Computed values

Al-terminated CsCl-type NiAl(100) with one adsorbed Al atom per cell, simulation cell covering 131 Å² of surface by r2SCAN => mean distance between added Al atoms and their bonded Al neighbors in the substrate 2.60 Å
amorphous Si3N4 (NH2: 4.3 nm⁻², NH: 4.3 nm⁻²), In atom (bonded to 3 C, and to N of the surface) of intact adsorbed InMe3, surface concentration Γ = 0.86 nm⁻² by HSE06 ΔSCF on r2SCAN+rVV10 geometries (remark: its lab check passed, but had no case like this; one small patch, and a learned potential made the glass; the surface is metastable, as it has a lower form; its calibration, in a metal, may not carry over; at best metastable, as a reacted form is lower) => EB(In 3d5/2) (adsorbate-free surface E_vac = 0, calibrated to one experimental line) 447.86 eV
a-InGaZnO4 obtained at a quenching rate of 3 K ps⁻¹, In atom (bonded to 5 O; to 4 O without the defect; 2.59 Å from the defect) at interstitial H (charge -1; as a hydroxyl; nearest metals Ga at 2.4 Å, In at 2.5 Å, Zn at 2.6 Å, In at 2.6 Å and Ga at 3.5 Å) by HSE06 on r2SCAN geometries (remark: such values missed their lab check, which had only other elements; a learned potential made the glass; metals trap two of the electrons, and in HSE06 such forms are almost never as stable as charge +1; includes a lasting rearrangement of the glass) => ¹¹⁵In NMR quadrupolar coupling parameter C_Q -288 MHz
gas-phase dissociative electron attachment e⁻ + HfCl(NMe2) → HfCl + NMe2⁻ by CCSD(T)//ωB97X-D3(BJ) (remark: not checked against measurements; the spin-orbit correction may lower a closed shell slightly too much) => thermochemical threshold at 0 K 3.67 eV
O2 adsorbed on Rh(111) with an O precoverage of 9.9 nm⁻², in-plane cell area 1.01 nm² by RPBE//rev-vdW-DF2 (remark: the same calculation in rev-vdW-DF2 missed its lab check on clean surfaces; the layer rearranges into a higher form than its reference, and a lower one may exist; an adsorbed state may be short-lived; the search may have missed a lower arrangement of the layer) => weakening of adsorption relative to the clean surface (positive if weaker) 1.28 eV
a-SiO2 with an OH site density of 4.1 sites/nm², GeCl4 adsorbed, A = 1.45 nm² per cell by ωB97M-V//r2SCAN+rVV10 (remark: not checked against measurements; one patch of a glass that a learned potential made; the reference surface relaxed to a lower form; the slab has a lower form) => adsorption energy of the intact molecule, negative when bound -0.64 eV
a-In–Ga–Zn–O with cation ratio In:Ga:Zn = 1:3:2, O atom (neighbours Ga at 1.85 Å (which has 4 O), Ga at 1.93 Å (4 O), Zn at 1.97 Å (4 O); 3.58 Å from the defect) at an O vacancy holding one H (charge -1; as H on metal; the missing O was bonded to 2 In and 1 Ga; nearest metals Ga at 1.8 Å, In at 1.8 Å, In at 2.0 Å, Ga at 3.2 Å and Ga at 3.2 Å) by r2SCAN ΔSCF (remark: not checked against measurements; a learned potential made the glass; it may ionize in a larger cell; metals trap two of the electrons, and in HSE06 such forms are almost never as stable as charge +1; without the cell's charged background, about 0.2 eV higher per unit of positive charge) => O 1s core-level shift (CLS) from the mean O binding energy in the pristine film 0.07 eV
gaseous CoH2Cl, name: chlorodihydridocobalt by CCSD(T)//ωB97X-D3(BJ) (remark: not checked against measurements; a large triples correction; a ground state's spin is unsure; a species has a lower, rearranged form) => adiabatic ionisation energy to the rearranged cation 7.25 eV, adiabatic electron affinity EA_ad 3.05 eV
Sr-doped polar orthorhombic HfO2 (Pca2₁) with Sr on 6.25% of cation sites and charge-compensating vacancies on 3.12% of O sites, biaxially strained (+2%) (001) film, one Hf30Sr2O62 special quasi-random supercell, monodomain state, direction 1 the long axis and direction 3 the polar axis, with P measured from fluorite by LDA (remark: not checked against measurements) => elastic constant C11 299 GPa, elastic constant C22 344 GPa, elastic constant C33 332 GPa, elastic constant C23 107 GPa, elastic constant C13 95 GPa, elastic constant C12 99 GPa
copper dialuminide (I4/mcm, #140), Al randomly substituted for Cu, 11.9 defects per 100 lattice sites, i.e. 36% of the Cu sublattice by r2SCAN on PBEsol geometries => density of states at the Fermi level 0.26 states/(eV atom)
otherwise H-terminated Si(001)-(2×1) with rebonded SB steps, reaction SiH3CH3(g) → SiH2CH3* + H* (dissociative adsorption; SiH2CH3 goes to the Ge atom and H to the Si atom) at two neighbouring rebonded atoms at a step's foot (bare Si and bare Ge), A = 4.73 nm² per surface cell by rev-vdW-DF2//r2SCAN+rVV10 (remark: not checked against measurements) => adsorption energy before reaction (negative if bound) -0.72 eV, product energy referenced to the separated reactants -2.27 eV
Σ75 52.2° asymmetric (3 -4 0)/(2 -11 10) GB in fcc Cu with segregated S, lowest-energy decoration found, 2.09 solute atoms per nm² by PBEsol + Landauer transport (remark: the same calculation in r2SCAN missed its lab check on pure metals' clean boundaries; the solute changed the boundary's structure) => excess specific resistance relative to the clean boundary 0.21 fΩ m², areal resistance 0.405 fΩ m², average reflection probability R 32.1 %, Landauer conductance per unit cross-sectional area 0.7934 ×10¹⁵ S/m²
gas-phase reaction BH2(OiPr) → BH(OiPr) + H by a collision-limit estimate on ωB97M(2)//PBE0-D3(BJ) (remark: not checked against measurements) => log10 of an upper bound on the high-pressure rate constant in s⁻¹ at 200 °C -31.2, log10 of an upper bound on the high-pressure rate constant in s⁻¹ at 300 °C -22.8, log10 of an upper bound on the high-pressure rate constant in s⁻¹ at 400 °C -16.9
gas-phase dissociative ionization e⁻ + MoCp(CO)(NO) → MoCp(CO)⁺ + NO + 2 e⁻ by r2SCAN-D4//ωB97X-D3(BJ) (remark: not checked against measurements) => thermochemical threshold at 0 K 10.18 eV
wurtzite ZnO with 4.17% Be on the cation sublattice, cell and ions relaxed to zero stress, single Zn46Be2O48 SQS cell by r2SCAN+rVV10 (remark: not checked against measurements) => static dielectric constant in the c-plane, strain-clamped 8.68, static dielectric tensor component ε33 at fixed strain 9.44
dissociative ionization of gaseous CoS2 into CoS + S⁺ + 2 e⁻ by electron impact by B2GP-PLYP-D3(BJ)//ωB97X-D3(BJ) (remark: not checked against measurements; a ground state's spin is unsure) => thermochemical threshold at 0 K 12.81 eV
gaseous Hhfac, name: hexafluoroacetylacetone (enol) by ωB97X-D3(BJ) => minimum C-F bond length 1.328 Å, largest carbon–fluorine bond length 1.340 Å, shortest bond distance r(C–C) 1.360 Å, maximum C-C bond length 1.550 Å, minimum C-O bond length 1.226 Å, largest carbon–oxygen bond length 1.317 Å
wurtzite AlN with Sc on 16.7% of the cation sites, (0001) film at +2% biaxial strain, one quasi-random Al40Sc8N48 cell, uniform polarization reversal through the layered hexagonal structure by HSE06 on r2SCAN+rVV10 geometries => theoretical band gap (at the transition state) 3.24 eV
rutile GeO2 (P42/mnm), F on O's site next to a vacancy of Ge, charge -3, atom: F with 2 Ge at 1.90 to 1.91 Å, part of the defect by r2SCAN => F Bader charge q (ground state) -0.75 e
Si2CN4 (Aea2), In on Si's site by G0W0@r2SCAN + r2SCAN relaxation energies (remark: an unsure finite-size correction; the carriers may be the host's own; a charge may not be stable; the host's gap may be too narrow; not converged with the cell's size; not checked against measurements) => charge-state transition level (-3/-1) referenced to the VBM 5.96 eV
tungsten disilicide (I4/mmm, #139), boron interstitial (B_i), most stable position, B coordination: 4 Si + 4 W by r2SCAN (remark: rough, from a coarse k-mesh) => V_rel 6.5 Å^3
amorphous HfF4, reaction Hf(CH3)3* + F* → Hf vacancy + HfF(CH3)3(g) at a top Hf atom (originally bonded to 6 F), 1.39 nm² cell by ωB97M-V//r2SCAN+rVV10 (remark: not checked against measurements; one site of one small amorphous model) => desorption energy of the etching product 2.57 eV
hydroxylated m-HfO2(-111) slab with 2.3 singly coordinated and 2.3 bridge-bonded OH groups per nm² of surface, O atom (bonded to C, and to Hf of the surface) of intact adsorbed acetone, surface concentration Γ = 0.76 nm⁻² by PBEsol ΔSCF on r2SCAN+rVV10 geometries (remark: its lab check passed, but had no case like this; a bond of the surface opens) => EB(O 1s) (adsorbate-free surface E_vac = 0, calibrated to one experimental line) 536.11 eV, ΔBE(O 1s) vs. the substrate peak 0.76 eV
gaseous Hf(OMe)4(OH2), name: aquatetramethoxohafnium by ωB97M-V//ωB97X-D3(BJ) (remark: more diffuse functions might bind the anion more; the ion is at best metastable) => weight of H-centered 1s orbitals in the relaxed anion's excess-electron orbital 16 %, weight of O-centered 2s orbitals in the relaxed anion's excess-electron orbital 4 %, share of the attached electron's orbital in the relaxed anion not accounted for by the isolated atoms' occupied shells 72 %, r.m.s. radius of the attached electron's orbital in the geometry-optimised anion 4.0 Å
monoclinic (P21/c) ZrO2 with La on 6.25% of the cation sites, Si on 3.12% of the cation sites and compensating vacancies on 1.56% of the O sites, stress-free, one quasi-random Zr29La2SiO63 cell by LDA (remark: not checked against measurements; the monoclinic phase is strongly distorted) => pseudocubic short-axis length 5.137 Å, bpc (apc ≤ bpc ≤ cpc) 5.198 Å, largest pseudocubic lattice parameter 5.277 Å
InGaZnO4 (R3m) with Ta on 25% of the Ga sites (3.1×10²¹ cm⁻³), crystal with Ga and Zn in separate layers, periodic array of neutral dopants, at the undoped r2SCAN lattice, no spin-orbit coupling by HSE06 on r2SCAN geometries (remark: not checked against measurements; dopant states pin the Fermi level, so the carrier count is an estimate) => shift of the valence band maximum on doping, referenced to the host atomic cores -0.236 eV, remaining spectral weight at the top of the valence band 88 %, fraction of the valence band edge state on tantalum 0.7 %, VBM spin splitting (minority − majority) 0.004 eV, ΔEC on doping (host-core aligned) -0.435 eV, conduction-band-edge spectral weight after doping 96 %
1T-HfTe2 (P-3m1), r2SCAN structure by r2SCAN + spin-orbit coupling (remark: without dispersion, so weakly bound layers or chains may lie too far apart; it has a gap, or nearly one, in some functional, so may be no metal; the lattice has imaginary phonons at 295 K in one or more functionals) => a-axis ρ₀λ figure of merit in the constant-mean-free-path approximation 87.7 ×10⁻¹⁶ Ω m², ρλ along the c axis at constant λ 455 ×10⁻¹⁶ Ω m², ρ×λ figure of merit (constant mean free path, from the isotropic average of the conductivity tensor) 120 ×10⁻¹⁶ Ω m²
gallium(III) arsenide, Ti_i diffusion, path: the lowest for long-range travel, charge +2 by PBEsol => migration energy barrier 1.27 eV
decomposition of adsorbed CH2OH to adsorbed CH2 and adsorbed OH on Al/Rh-terminated RhAl(110) by harmonic transition-state theory on r2SCAN+rVV10//rev-vdW-DF2 (remark: the same calculation in rev-vdW-DF2 missed its lab check on barriers) => log10 of the rate constant of the forward reaction in s⁻¹ at 200 °C 8.2, log10 of the rate constant of the forward reaction in s⁻¹ at 300 °C 9.0, log10 of the rate constant of the forward reaction in s⁻¹ at 400 °C 9.7, log10 of the reverse reaction rate per site in s⁻¹ at unit coverages and 300 °C 4.0
gas-phase ion-pair formation e⁻ + iPr-fmd → (CH3)2CHNCHN⁻ + iPr⁺ + e⁻, parent molecule: the neutral radical of the N,N'-diisopropylformamidinato ligand by PBE0-D3(BJ)//ωB97X-D3(BJ) (remark: not checked against measurements) => thermochemical threshold at 0 K 8.68 eV
In DB (neighbors: 2 As, 1 O) near the HfO2/InAs(001) interface (In-terminated InAs), 0.2 Å from interface 1 into the InAs, whose upper (001) face is cation-terminated and abuts HfO2 by TASK (remark: one site in one model; one charge is only metastable; the same calculation in HSE06 failed its lab check on Si and SiC) => Et − Ev (+1/0), InAs 0.84 eV, Et − Ev (+1/-1), InAs 0.94 eV, Et − Ev (0/-1), InAs 1.03 eV
2H-MoS2 (P63/mmc), Cl on S's site next to interstitial H, 2H polytype, at the measured lattice, charge 0, Cs symmetry, local vibrational mode: the 2nd highest of 5, a bend or wag of H across its bonds to Mo and Cl by r2SCAN => fraction of the mode's kinetic energy localized on the defect's H atom 0.95, kinetic energy fraction of the mode localized on a Mo neighbor at 1.62 Å from the defect H 0.02, inclination to the c axis of the motion of the hydrogen atom in the defect 49 °